AgSbPCl (Amm2) by PBE+D3(BJ) -> DOS near EF (about ±0.2 eV) 0.194 states/eV per atom
MgSi3 (P-6m2) by LDA -> DOS near EF (about ±0.2 eV) 0.419 states/eV per atom